DFT results

1. amorphous Al2O3 with a surface fluorine density of 7.2 nm⁻², surface Al atom (bonded to 4 O and F, and to O of the adsorbate; 1.8 Å below the adsorbate-free surface's top heavy atom) beside intact adsorbed H2O2, θ = 0.90 nm⁻²: r²SCAN ΔSCF on r²SCAN+rVV10 geometries (remark: its lab check passed, but had no case like this; one small patch, and a learned potential made the glass; the surface is metastable, as it has a lower form; its calibration, in a metal, may not carry over; a bond of the surface opens) EB(Al 2p3/2) (adsorbate-free surface E_vac = 0, calibrated to one experimental line) 81.88 eV